Simulation summary

Crystal  Symmetry  Case  Theory  Result
PdTa2  Fmmm, orthorhombic  -  MACE-MPA-0 (machine-learned potential)  cell volume per atom 17.1 Å³/atom
In3Sr2  Fdd2, orthorhombic  neutral Sr vacancy, 30-atom cell  optB88-vdW  near-Fermi-level density of states (DOS, window half-width ≈ 0.4 eV) 0.630 states/eV per atom
ordered Ba0.5Sr0.5Ag4Zn  P-6m2, hexagonal  -  optB86b-vdW  near-Fermi-level density of states (DOS, window half-width ≈ 0.4 eV) 0.400 states/eV per atom
UPt3  P63/mmc  (0001) surface, 7.4 Å film  GGA-PBEsol  mean distance to the closest neighbouring atom 2.817 angstrom; film thickness (nucleus to nucleus) 4.870 angstrom; shortest nearest-neighbor distance 2.803 angstrom